m-HfO$_2$, substitutional Ti on the Hf site paired with a F interstitial, charge -2, spin 1/2, about C1 symmetry, nucleus: Ti with 7 O at 1.97 to 2.39 Å, part of the defect and with the most spin by DD-PBE0 on HSE06 geometries => Voronoi spin population of the atom 0.899 electrons
initially pristine α-MoO$_3$(010) after substitution of 2 Cl for each of 3.1 O atoms per nm², periodic surface cell, 1.29 nm² in area by r2SCAN+rVV10 (remark: a rebuilt layer, which a real surface needn't reach; the slab may be too thin) => ⟨q$_{Bader}$⟩ before modification, lifted surface Mo bonded to 3 added Cl 2.80 e, mean Bader charge on the modified surface, lifted Mo bonded to 3 added Cl 2.57 e, average length on the unmodified surface of the back bonds to O that stay intact, for surface Mo later lifted and bonded to 3 added Cl 2.180 Å, mean intact Mo–O back-bond length after modification for a raised surface Mo atom bound to 3 added Cl 1.895 Å
indium phosphide InP, P antisite on the In site, charge +1, spin 1/2, about C3v symmetry, nucleus: In with 4 P at 2.56 Å, 6.46 Å from the atom with the most spin, mean of 3 alike by DD-PBE0 on HSE06 geometries (remark: its structure isn't quite that of the measured centre; the isotropic part lacks core polarization) => isotropic hyperfine coupling constant a$_{iso}$ for ¹¹⁵In 45.6 MHz, axial component of the ¹¹⁵In hyperfine tensor, (A∥ − a$_{iso}$)/2 2.37 MHz
gallium nitride GaN, substitutional P on the N site paired with the N self-interstitial, q = 0, S = 1/2, approximate Cs symmetry by r2SCAN on HSE06 geometries => total spin population on the Ga atoms 0.07 electrons, total spin population on the N atoms 0.35 electrons, total spin population on the P atoms 0.59 electrons
α-quartz SiO$_2$ (space group P3$_2$21, no. 154), substitutional Hf on the Si site paired with substitutional Mg on the Si site, lowest-energy configuration for each charge state by r2SCAN meta-GGA (remark: the pair may not be bound; not checked against measurements) => lowest principal value of the defect elastic dipole, q = -2, Fermi energy at the valence-band maximum (expansion positive) 1.5 eV, middle principal elastic dipole moment at charge -2, Fermi level at VBM (sign convention: positive expands the crystal) 6.6 eV, elastic dipole tensor, max. principal value (q = -2, E$_F$ at VBM, > 0 for expansion) 16.1 eV
BaTiO$_3$–BaZrO$_3$ perovskite superlattice with (111) orientation, 3 and 1 cation planes in turn, stress-free, space group Cm, pseudocubic axes a ≤ b ≤ c by r2SCAN+rVV10 (remark: not checked against measurements; functionals give different space groups) => lattice parameter a 4.037 Å, unit-cell edge length b 4.040 Å, unit-cell dimension c 4.056 Å, unit-cell volume per formula unit (V/Z) 66.17 Å³, mean octahedron–anion–octahedron bond angle 174.9 degrees, largest cell-angle deviation Δθ$_{max}$ from 90° 0.1 degrees
W(7 3 4) (space group Im$\bar{3}$m, no. 229), off-cut from (211), not reconstructed by r2SCAN+rVV10 on rescaled PBEsol geometries (remark: not checked against measurements) => vacuum work function 4.47 eV [experiment: W (Im-3m): work function = 4.53 eV (average, hot cathode)]
bare Pt(111), ordered monolayer of the sulfonic acid C4H10O3S (R-SO3H → RSO3* + ½ H2, R = butyl), 5 molecules per nm², 1 per cell by BEEF-vdW on rev-vdW-DF2 geometries (remark: not checked against measurements; includes a rearrangement of the surface) => SAM formation energy per molecule vs the unfunctionalized surface and gas-phase precursor (negative if exothermic) -0.17 eV
baddeleyite (ZrO$_2$), substitutional C on the O site paired with substitutional Ga on the Zr site, charge +2, spin 1/2, on the O site with 3 Zr at a mean 2.09 Å, about C1 symmetry, nucleus: Zr with 7 O at 2.05 to 2.28 Å, 3.11 Å from the atom with the most spin by DD-PBE0 on HSE06 geometries => ⁹¹Zr nuclear quadrupole coupling constant (NQCC) -21.1 MHz, Voronoi spin population of the atom 0.007 electrons
the aqueous cleavage of the Si-N bond of SiF3-NHSiH3 (a cluster model of silicon nitride) by HF, 2 further explicit waters, etchant at 1 mol/L, associative path by ωB97M-V/SMD//B3LYP-D4 (remark: this method missed its lab check; in ωB97M-V/SMD it lies below a neighboring minimum, so is no barrier from that side) => Gibbs energy ΔG of transition state 2 (transfer of hydrogen) relative to the infinitely separated reactants at 25 °C 9.1 kJ/mol
ruthenium oxide RuO$_2$ (space group P4$_2$/mnm, no. 136), rutile-type structure, uniaxial tension along [001], other stresses relaxed by r2SCAN meta-GGA (remark: past the first instability in r2SCAN) => volume change at 25% tensile strain 13.8 %
ordered Ga$_{0.5}$Al$_{0.5}$Sb (space group P$\bar{4}$m2, no. 115), substitutional Se on the Sb site, atomically ordered alloy, growth limit most favourable to defect formation, selenium and antimony chemical potentials of -1.61 and -0.41 eV, respectively, measured from the elements by r2SCAN+rVV10 with HSE06 band edges + a hydrogenic model with r2SCAN's band mass (remark: not checked against measurements) => formation energy E$_f$ of the defect with charge 0 for a Fermi level at the top of the valence band 1.27 eV